Computed values

Q: What does RPBE//rev-vdW-DF2 give for the dissociation of adsorbed CH3CH2I into adsorbed CH3CHI and H on CO-precovered Ru(0001) (9.8 CO per nm²) (cell cross-section 1.02 nm^2) (remark: further bonds break past the saddle; the reactant is unbound in this method, so this means little)?
A: The Ea from the adsorbed reactant is 1.74 eV.